Calculated properties

r2SCAN gives Ca₆Sb₂ON in Fm3̄m a plasma frequency ωp of 2.79 eV, a root mean square (RMS) electron velocity on the Fermi surface of 5.47 ×10⁵ m/s and a ρ0λ product of 35.7 ×10⁻¹⁶ Ω m². HSE06 predicts that TlH₂I in Pmmn has a calculated smallest valence-to-conduction band separation at the same k-point of 3.61 eV, a calculated E_gap with SO coupling of 3.10 eV and a calculated minimum vertical band gap in the presence of SOC of 3.12 eV.